First-principles data

the 180° domain wall on (11-20) in wurtzite BN (the armchair inversion boundary, at +4% biaxial strain across the polar axis) was studied in r²SCAN+rVV10, where its mean bond length of B (inside a domain) equals 1.603 Å, its mean bond length of B (at the wall) equals 1.596 Å and its mean bond length of B (at the moving wall's transition state) equals 1.590 Å.